Simulation summary

PBEsol ΔSCF on r2SCAN+rVV10 geometries predicts that a Ga atom (in ClGa; bonded to Cl, and to 2 O of the surface) of the adsorbed product of the step O-GaCl2* + H → O-GaCl* + HCl (earlier: GaCl3 monomer binds at O-H and loses Cl as HCl) on hydroxylated α-cristobalite SiO2(101) (single silanols, 4.9 OH/nm²) (coverage 0.61 per nm²) (remark: its lab check passed, but had no case like this; its calibration, in a metal, may not carry over; the product may have lower forms; about the mean of a spin-split line) has a Ga 2p3/2 BE (vs. E_vac of the adsorbate-free surface, one-point calibration to experiment) of 1123.95 eV. PBEsol on HSE06 geometries gives the complex formed by interstitial oxygen and a germanium-on-lanthanum substitution (O(i)–Ge(La)) in A-La2O3 (charge 0, spin 1/2, about C1 symmetry, nucleus: La with 7 O at 2.36 to 2.72 Å, 2.49 Å from the atom with the most spin) (remark: this charge is never the stable one) a spin density integrated over the atom's Voronoi cell of 0.021 electrons. r2SCAN+rVV10 gives the 2D heterojunction of monolayer HfSe2 and polar α-In2Se3-structured monolayer Ga2Se3 (1×1 on 1×1 cells, the polar layer strained to fit, the polar layer's dipole away from HfSe2, which lies on its sixfold side) (remark: not checked against measurements) a voltage of the top-side vacuum with respect to the bottom-side vacuum of -1.283 V. r2SCAN meta-GGA gives interstitial C next to interstitial O in 4H-SiC in P63mc (4H polytype, charge -2, on the C site with 4 Si at 1.88 to 1.90 Å, atom: O with 1 C at 1.44 Å and 3 Si at 1.86 to 2.01 Å, part of the defect) a QTAIM atomic charge of O in the ground state of -1.49 e. DD-PBE0 on HSE06 geometries gives Cd on Ga's site next to Fe on Ga's site in wurtzite GaN in P63mc (charge 0, spin 2, about C1 symmetry, nucleus: Fe with 4 N at 1.85 to 1.96 Å, part of the defect and with the most spin) a spin density integrated over the atom's Voronoi cell of 3.663 electrons. harmonic transition-state theory on r2SCAN+rVV10//rev-vdW-DF2 gives Co(CO)2* → Co(CO)* + CO* over CoAl(110) terminated by Al and Co, CO precoverage 6.6 nm⁻² (0.91 nm² cell) (remark: the same calculation in rev-vdW-DF2 missed its lab check on clean surfaces' barriers; the energy of spin polarization is rev-vdW-DF2's; the program warned about an electronic state; the layer rearranges into a higher form than its reference, and a lower one may exist; the slab's lower magnetic state isn't used) a base-10 logarithm of the forward reaction rate constant in s⁻¹ at 200 °C of 2.1, a base-10 logarithm of the forward reaction rate constant in s⁻¹ at 300 °C of 4.1 and a base-10 logarithm of the forward reaction rate constant in s⁻¹ at 400 °C of 5.5. harmonic transition-state theory on RPBE//rev-vdW-DF2 predicts that the reaction Ti(CH3CH(CH3)O)4* + H* → Ti(CH3CH(CH3)O)3* + CH3CH(CH3)OH* on Si-terminated C54-TiSi2(111) precovered with 13.2 H per nm² (1.82 nm² cell) (remark: the surface itself rearranges; the layer rearranges into a lower form than its reference; the layer has a lower arrangement that the search missed; the layer rearranges into a higher form than its reference, and a lower one may exist; the search may have missed a lower arrangement of the layer; may include a further rebuilding of the surface; the barrier may be too low, as DFT didn't follow the whole path; may be too fast, as any rise to the separated fragments isn't counted) has a log10(kf/s⁻¹) at 200 °C, per site at unit coverages of -5.4, a log10(kf/s⁻¹) at 300 °C, per site at unit coverages of -2.1 and a log10(kf/s⁻¹) at 400 °C, per site at unit coverages of 0.2. HSE06 hybrid DFT predicts that the complex formed by a phosphorus-on-silicon substitution and a magnesium-on-silicon substitution (P(Si)–Mg(Si)) in β-Si3N4 (in its lowest form at each charge) (remark: the supercell may bias an open shell's anisotropy; not checked against measurements) has a minimum principal component of the elastic dipole tensor, charge state +1, Fermi level at the valence band maximum (positive for expansion) of 8.9 eV, a middle eigenvalue of the elastic dipole tensor, charge state +1, EF at the valence band maximum (positive for lattice expansion) of 10.5 eV and a maximum eigenvalue of the elastic dipole tensor Pij for q = +1 and EF = E_VBM (positive = expansive) of 12.6 eV. DD-RSH-CAM gives Pd on In's site in In3AlAs4 in P-43m (an ordered alloy) a lowest stable net charge of -1 e. HSE06 hybrid DFT predicts that Ca on Mg's site in MgZn7Se8 in F-43m (an ordered alloy) has an only stable charge state of 0.00 e. PBE0-D3(BJ) on r2SCAN+rVV10 geometries gives the reaction Si-CH3 + HBr → Si-Br + CH4 of one molecule with one Si-CH3 bond in porous organosilicate glass (SiCOH) with two methyl groups to three Si (modelled as Si27C18O45H54) (at one 1.84 Å bond picked for a low transition state, with the attacked Si bonded to 3 O and 1 C, and the leaving C to 3 H and 1 Si at angles of 111°, 111° and 112° to the bond) (remark: the same calculation in r2SCAN+rVV10 missed its lab check on reaction energies; the glass is a bond-switching model) an E_products − E_reactants (free molecule and empty glass as reactants, byproduct removed to the gas phase) of -1.03 eV. HSE06 ΔSCF on r2SCAN+rVV10 geometries predicts that a Sn atom (in C4H13N2OSn; bonded to 2 N and O, and to 2 O of the surface) of the adsorbed product of the step O-Sn(NMe2)3* + H2O → O-Sn(NMe2)2(OH)* + HNMe2 (earlier: Sn(NMe2)4 binds at O-H and loses NMe2 as HNMe2) on hydroxylated monoclinic HfO2(-111), with 2.3 terminal OH and 2.3 bridging OH per nm² (coverage 0.76 per nm²) (remark: not checked against measurements; the product may have lower forms) has a Sn 3d5/2 binding energy shift with respect to the Sn atom bonded to 4 N in Sn(NMe2)4 vapour of 0.21 eV. r2SCAN-D4/SMD//B3LYP-D4 predicts that the aqueous cleavage of the Ge-Si bond of Ge(SiH3)(OH)2-SiH3 (a cluster model of SiGe) by OH⁻ (2 further explicit waters, etchant at 1 mol/L, associative path) (remark: this method missed its lab check) has a Gibbs free energy of the product complex relative to the separated reactants at 25 °C of -29.0 kJ/mol. r2SCAN+rVV10 predicts that a surface N atom (bonded to 5 Ta, and to Si of the adsorbate; 0.6 Å below the adsorbate-free surface's top heavy atom) beside intact adsorbed SiH3(NiPr2) on clean cubic TaN(100) in a distorted geometry (coverage 0.65 per nm²) (remark: the thin slab distorts; the surface is metastable, as it has a lower form; at best metastable, as a reacted form is lower) has a shortest N–Ta bond of 2.25 angstrom, a length of the longest nitrogen–tantalum bond of 2.47 angstrom and a length of the N-Si bond to the adsorbed species of 1.75 angstrom. ωB97X-D3(BJ) predicts that the gas-phase ligand-exchange reaction SnCl2 + Ga(CH3)3 → Sn(CH3)Cl + Ga(CH3)2Cl has a distance between the Sn and Cl atoms of the reacting bond in the first reactant of 2.35 angstrom, a BO_Mayer(Sn–Cl) of the reacting bond in reactant 1 of 1.01, a Hirshfeld partial charge on the Sn atom of the first reactant of 0.49 e, a Ga–C bond length (reacting bond, second reactant) of 1.97 angstrom, a Mayer bond order of the reacting Ga-C bond in the second reactant of 1.03 and a Hirshfeld charge at the Ga center of the second reactant of 0.52 e. LAK on r2SCAN geometries gives an O atom (bonded to 1 In and 3 Zn; 3.36 Å from the defect) at interstitial H (charge -1; as H on metal; nearest metals Zn at 1.7 Å, Zn at 1.9 Å, In at 2.3 Å, Ga at 2.4 Å and Zn at 3.1 Å) in amorphous In-Ga-Zn-O (In:Ga:Zn = 5:1:3) (remark: such values missed their lab check; a learned potential made the glass; usually not the lowest form at this charge) a ¹⁷O QCC (C_Q) of 3.57 MHz.